First-principles data

Calculations on hexagonal TaMo₃Se₈ [P6̄m2] (+1.6% equibiaxial strain in (0001)) with r2SCAN+D3(BJ) yield an atomic volume of 21.4 A^3/atom. Calculations on hexagonal BaGe₃O₄ [P6̄2c] with PBEsol yield an atomic volume of 16.5 A^3/atom.